DFT results

r2SCAN meta-GGA gives Y$_{2}$AsO (space group Pmmn) a heat of formation of -2.5 eV atom⁻¹.